Calculated properties

According to r²SCAN, a He interstitial in TiV₂ZnC₂ in #166 has a volume that one added He atom takes up of 5.9 Å³ and a change of the cell's net moment with one He atom added of 0.53 μB.
According to r²SCAN, a He interstitial in CsZr₁₈Se₄S₁₂ in #35 has a volume that one added He atom takes up of 1.0 Å³.
At the r²SCAN level, a He interstitial in Y₄Zr₅W₂C₈ in #12 shows a volume that one added He atom takes up of 2.5 Å³.